Simulation summary

formula  symmetry  system  functional  remark  ionization potential [eV]  measured
4H-SnS2  P63mc  sheet, 1 layer  PBE+D2  -  6.76  SnS2 (P-3m1): ionisation energy = 6.44 eV (single crystal, 300 K, slight surface contamination, possible band bending, XPS)
GeSi5  Imm2  (010) surface, 11.7 Å film, hydrogen-capped  LDA  -  4.68  -
Janus SnSSe  P3m1  nanosheet, 5 layers  PBE0@PBE  doubtful  7.26  -
LaTeF  P4/nmm  (100) surface, 6.4 Å film  PBEsol  -  4.21  -
zirconium titanate  P2/c  (001) surface, 5.2 Å film  LDA  -  6.53  -
AlSc3N4  C2/m  (010) surface, 7.7 Å film  PBEsol  -  3.49  -
tungsten(IV) sulfide  -  Te_S in a sheet, 1 in 24  HSE06  doubtful  6.14  -
Cd2PI  P3m1  (11-20) surface, 8.7 Å film  HSE06@PBE  -  5.73  -
PtSn3Se8  C2/m  nanosheet, 2 layers  rev-vdW-DF2  -  5.88  -
alpha-cristobalite SiO2  P41212  (100) surface, 10.1 Å film  PBEsol  -  7.79  SiO2 (amorphous): ionisation energy = 9.4 eV
WSSe  P-3m1  nanosheet, 1 layer  optB88-vdW  doubtful  5.40  -
β-Si3N4  P63/m  (0001) surface, 5.8 Å film  HSE06@PBE  -  7.02  -